DFT results

gas-phase fragmentation of Al(NCO) into atomic aluminum and NCO by PBE0-D3(BJ)//ωB97X-D3(BJ) (remark: not checked against measurements) -> bond cleavage energy at 0 K 5.18 eV
amorphous Si₃N₄ with surface densities of 4.3 NH₂ and 4.3 NH per nm², reaction Mo(CO)6 → Mo(CO)5* + CO at a full inhibitor layer of pivalic acid (bound by tBuCOOH + NH2* → C5H9O2* + NH3; 3.4 per nm²), less one molecule per cell,, 1.16 nm² surface unit cell by r2SCAN+rVV10 (remark: not checked against measurements; its edge-sharing tetrahedra may be unusually reactive; one patch of a glass that a learned potential made; the slab has a lower form) -> transition-state level, with the zero of energy at the separated reactants 1.16 eV, energy barrier with respect to the adsorbed state 1.74 eV, ΔETS, inhibited minus uninhibited surface, each at its best site 0.62 eV, energy change of reaction from isolated reactants to adsorbed products 0.43 eV, reaction energy to the fully separated products, referenced to the separated reactants 0.44 eV
NiAl (Pm-3m), free-standing [100] NW (diameter 0.46 nm), wire stoichiometry Al₂Ni₂, 4 atoms in the 1D unit cell by RPBE on rescaled r2SCAN geometries (remark: this method missed its lab check on elements' work functions; the relaxation wasn't fully converged) -> work function 3.95 eV
gas-phase dissociative ionization e⁻ + Cu(OH)(Me-amd) → Cu(Me-amd) + OH⁺ + 2 e⁻, Me-amd: N,N'-dimethylacetamidinato by PBE0-D3(BJ)//ωB97X-D3(BJ) (remark: not checked against measurements; the double hybrid and the other functionals disagree) -> Eth (thermochemical, 0 K) 16.23 eV
Mg_6 on clean distorted-cubic TaN(100), lowest-energy non-flat-lying structure by DFT-PBEsol (remark: the heaped form may be barely stable, or a saddle; a soft, vacancy-free slab, unlike the real crystal) -> minimum Mg-Mg interatomic distance in the cluster 3.01 angstrom, d_min to surface N 2.15 angstrom, Hirshfeld net spin population N↑ − N↓ of the cluster 0.0 μB, cluster–support adhesion energy, E_adh (gas-phase cluster fixed in the adsorbed geometry as reference, positive for binding) 7.28 eV
monoclinic HfO2 (P21/c), C on Hf's site, charge -4, C relaxed off the site, like an interstitial beside a vacancy by DFT-PBEsol -> distance r(C–O) to the 5th nearest O (counting atoms neighbouring C or its site before relaxation) 3.45 angstrom, longitudinal spring constant between carbon and its 5th nearest oxygen atom among the neighbors of its relaxed and initial positions -0.5 eV/Å², distance r(C–O) to the 6th nearest O (counting atoms neighbouring C or its site before relaxation) 4.15 angstrom, longitudinal spring constant between carbon and its 6th nearest oxygen atom among the neighbors of its relaxed and initial positions 0.0 eV/Å², distance r(C–O) to the 7th nearest O (counting atoms neighbouring C or its site before relaxation) 4.46 angstrom, longitudinal spring constant between carbon and its 7th nearest oxygen atom among the neighbors of its relaxed and initial positions -0.1 eV/Å²
reaction Ni(Me-amd)2(g) + SiH2I2(g) → NiSi(s) + 2 HMe-amd(g) + I2(g), HMe-amd: N,N'-dimethylacetamidine, Me-amd: N,N'-dimethylacetamidinate by CCSD(T) with measured sublimation enthalpies and rev-vdW-DF2's formation energy of the solid -> enthalpy change of the reaction at 298 K -0.65 eV
Rh (Fm-3m), free-standing 0.8 nm diameter [111] nanowire, 24 atoms per repeat, 300 K, current along the wire by DFT-r2SCAN (remark: not checked against measurements; magnetic here, unlike the bulk, perhaps spuriously; very sensitive to the Fermi level) -> ballistic conductance Gb 3.43 G₀, Sharvin conductance per unit area 0.530 ×10¹⁵ S/m², ballistic conductance per unit area normalised by its bulk value 0.240, (σ/τ)/(σ/τ)_bulk at equal constant τ 0.0811, majority-spin ballistic conductance fraction G_maj/(G_maj + G_min) 69 %
ZnO (hexagonal, P63mc) with 6.25% I occupancy on the O site (2.6×10²¹ cm⁻³), neutral dopants in a periodic supercell, undoped r2SCAN lattice parameters, without SOC by TASK on r2SCAN geometries (remark: the same calculation in HSE06 missed its lab check; the mass is rough, as the band is strongly mixed) -> m*e,opt 0.591 m_e, ωp (unscreened) 2.48 eV
interstitial fluorine in a monoclinic HfO₂(010) stack between Pt(111) electrodes, distance to the outermost electrode plane 1.9 Å, interface 1, sheet density 9.4×10¹³ cm⁻² by DFT-r2SCAN (remark: one site in one model; not checked against measurements) -> formation energy with EF at the electrode Fermi level, relative to F₂ molecules -3.42 eV
the aqueous cleavage of the Si-Si bond of SiH2(OH)-SiH(SiH3)2 (a cluster model of silicon) by OH⁻, 3 further explicit waters, etchant at 1 mol/L, direct path with no adduct by r2SCAN-D4/SMD//B3LYP-D4 (remark: this method missed its lab check) -> effective activation Gibbs energy at 25 °C (maximum rise above the lowest preceding minimum, reactants included) 67.3 kJ mol⁻¹, common logarithm of the transition-state theory (TST) rate per bond per second in 1 molar etchant at 25 °C 1.0
the gas-phase dissociative electron attachment e⁻ + RuO4 → RuO3 + O⁻ by PBE0-D3(BJ)//ωB97X-D3(BJ) (remark: not checked against measurements) -> Eth (thermochemical, 0 K) 2.41 eV
layered hexagonal Al₀.₈₃Sc₀.₁₇N held planar, containing substitutional oxygen on 12.5% of anion sites compensated by vacancies on 4.17% of cation sites, zero stress, one Al₃₈Sc₈N₄₂O₆ special quasirandom structure (SQS) by r2SCAN+rVV10 -> effective coordination number of oxygen 3.4, mean interatomic distance from O to its bonded neighbors 1.923 angstrom
gas-phase silylation reaction GaF₃ + SiH₂Cl₂ → Ga(SiHCl₂)F₂ + HF by PBE0-D3(BJ)//ωB97X-D3(BJ) (remark: not checked against measurements) -> enthalpy change from reactants to products at 298 K 33.6 kJ mol⁻¹
wurtzite Al₀.₆₇Sc₀.₃₃N alloyed with Be at 8.33% of the metal sites and O at 8.33% of the non-metal sites, zero external stress, single Al₂₈Sc₁₆Be₄N₄₄O₄ SQS cell, lowest-lying free (unconstrained) switching path found, 48-f.u. cell by DFT-r2SCAN (remark: not checked against measurements) -> polarization switching barrier 48.7 meV per formula unit
zinc-blende Al₀.₇₅Sc₀.₂₅N doped with 12.5% Be on the cation sublattice and compensated by 4.17% vacancies on the N sublattice, zero stress, one Al₃₀Sc₁₂Be₆N₄₆ special quasirandom structure (SQS) by DFT (LDA) (remark: not checked against measurements) -> a-axis length 4.427 angstrom
Si-site C at the (011) twin boundary in the C54 phase of TiSi₂, substitutional on the Si sublattice, 1.1 Å from the grain-boundary plane, coverage 1 atom per 1.13 nm², cell with a shortest and c longest by DFT-r2SCAN (remark: not checked against measurements) -> ΔE_seg from a substitutional site in bulk TiSi₂ (negative = attractive) -0.54 eV
the aqueous cleavage of the Si-O bond of Si(OH)3-OSiF3 (a cluster model of SiO2) by water (helped by H3PO4), 3 further explicit waters, etchant at 1 mol/L, associative path by r2SCAN-D4/SMD//B3LYP-D4 (remark: this method missed its lab check) -> Gibbs energy change ΔG for forming the prereaction complex from the separated reactants at 25 °C 2.1 kJ mol⁻¹, first transition-state free energy referenced to the reactants at infinite separation (silicon–oxygen bond formation, 25 °C) 48.2 kJ mol⁻¹, free energy of intermediate 1 (adduct) at 25 °C with respect to the separated reactants 44.4 kJ mol⁻¹, Gibbs free energy of the second intermediate (adduct) relative to the separated reactants at 25 °C 46.9 kJ mol⁻¹, G_rel of the 3rd TS (Si–O bond scission with H transfer, T = 25 °C, zero at isolated reactants) 67.6 kJ mol⁻¹, G_rel of the product complex (25 °C, reference: infinitely separated reactants) 23.0 kJ mol⁻¹
gaseous TiF4(OH2), name: aquatetrafluorotitanium by ωB97X-D3(BJ) -> ZPE 0.943 eV, harmonic wavenumber of the lowest-frequency vibration 95 cm^-1, highest harmonic frequency ω_max 3922 cm^-1
wurtzite AlN with 16.7% Y on the cation sublattice, stress-free, one Al₄₀Y₈N₄₈ SQS, homogeneous ferroelectric reversal along the path through the layered-hexagonal nonpolar reference by r2SCAN+rVV10 -> transition-state volume per cation 21.86 Å^3, c/a (TS) 1.288, computed band gap (at the transition state) 2.54 eV
I-atom loss on electron ionization of gaseous IrI(CO)₂ (products: Ir(CO)₂⁺ + I + 2 e⁻) by r2SCAN-D4//ωB97X-D3(BJ) (remark: not checked against measurements; a ground state's spin is unsure) -> Eth (thermochemical, 0 K) 11.54 eV
amorphous In-Zn-O with In:Zn = 2:1, In atom (bonded to 6 O at 2.09 to 2.33 Å), quenched structure 2, no defects by DFT-r2SCAN (remark: such values missed their lab check, which had only other elements; a learned potential made the glass) -> ¹¹⁵In quadrupolar coupling constant C_Q -125 MHz, ηQ 0.59
*HCN → *CN + *H over W(110) by rev-vdW-DF2 (remark: not checked against measurements) -> reaction energy E_rxn, non-interacting separate adsorbates -0.06 eV
amorphous InGaZnO₄ with 6.9 OH groups/nm², surface O atom (bonded to H and Ga, and to Zn of the adsorbate; donating an H bond to O; 0.2 Å above the adsorbate-free surface's top heavy atom) beside intact adsorbed ZnMe2, surface coverage 0.86 nm⁻² by r2SCAN+rVV10 (remark: one small patch, and a learned potential made the glass; the surface is metastable, as it has a lower form) -> bond distance R(O–H) 0.98 angstrom, bond distance R(O–Ga) 1.81 angstrom, d(O–Zn_ads) 2.12 angstrom, H···O distance of the donated hydrogen bond 1.89 angstrom
stack of pseudomorphic Si on Si0.75Ge0.25(001), interface (2) by DFT-r2SCAN (remark: the same calculation in HSE06 missed its lab check) -> valence band offset (VBM of Si0.75Ge0.25 less that of Si) 0.14 eV
clean Si0.5Ge0.5(001)-2×1, band of the rock of GeH3 bonded to Si (mixed with the motion of the slab's own bonds; 2 modes per cell) at the reacting site after the step GeH4(g) → GeH3* + H* (at the two atoms of one dimer (bare Si and bare Si)), 2.5 nm² supercell by DFT-PBEsol (remark: the product may have lower forms) -> intensity-weighted harmonic frequency ΣI_iω_i/ΣI_i 447 cm^-1
near-interface O vacancy in HfO₂/SiO₂/strained Si₀.₅Ge₀.₅(001) (in-plane lattice constant of Si), 0.1 Å into the amorphous SiO2 from interface 1, the upper (001) face of Si0.5Ge0.5 against SiO2, at a site bonded to 2 Si, Fermi level at the VBM of Si0.5Ge0.5, against O2 molecules by HISS (remark: one site in one model; not converged with the cell's size; not checked against measurements) -> formation energy (q = -2) 9.20 eV
SiHF on Si-terminated MnP-type RhSi(011), axes b < a < c by rev-vdW-DF2 -> shortest interfacial Si–Rh bond, adsorbate Si to surface Rh 2.35 angstrom, adsorbate F–Si bond length 1.62 angstrom, adsorbate Si–H bond length 1.50 angstrom
an isolated pair of neutral Ga and Tc atoms, lowest electronic state found, spin-unrestricted by scalar-relativistic PBE0 (remark: unlike r2SCAN's) -> excess of α over β electrons at an interatomic distance of 0.3 Å 0.00, excess of α over β electrons at an interatomic distance of 1.3 Å 0.00, excess of α over β electrons at an interatomic distance of 1.5 Å 2
interstitial H near the interface of SiO2 on Si(110), 0.1 Å into the Si from interface 2, bonded to 2 Si at charge +1, bonded to 1 Si at charge -1 by HISS (remark: one site in one model; its depth differs with its charge; the same calculation in HSE06 missed its lab check) -> U_eff = E(q+1) + E(q−1) − 2E(q) at q = 0 -0.34 eV
gaseous AlH3(OMe2), name: (dimethyl ether)trihydridoaluminium by B2GP-PLYP-D3(BJ)//ωB97X-D3(BJ) (remark: not checked against measurements) -> vertical ionisation energy (VIE) 9.87 eV, adiabatic ionization energy (AIE) 8.61 eV
CaF2 (Fm-3m), Cl on F's site by r2SCAN with HSE06 band edges (remark: a further charge may be stable) -> lowest stable defect charge state 0.00 e